Calculated properties

TASK predicts that interstitial O near the interface of amorphous HfO2 on amorphous In2O3 (2.5 Å into the amorphous HfO2 from interface 1, bonded to 2 Hf + 1 O at charge +2, bonded to 3 Hf at charge -2) (remark: one site in one model; includes a wider rearrangement of the stack; the defect moves or rebonds away from this site; not converged with the cell's size; its depth differs with its charge; the same calculation in HSE06 missed its lab check) has a transition level above valence band of amorphous In2O3 (+2/-2) of 0.20 eV.